Simulation summary

bare rutile TiO2(110), surface Ti atom (bonded to 5 O, and to Cl of the adsorbate; 0.9 Å below the adsorbate-free surface's top heavy atom) beside reacted MoO2Cl2 (split into ClMoO2 (on O and Ti) and Cl (on Ti)), coverage 0.87 per nm² by r2SCAN on r2SCAN+rVV10 geometries (remark: other products may be lower) → ground-state QTAIM charge of Ti 2.27 e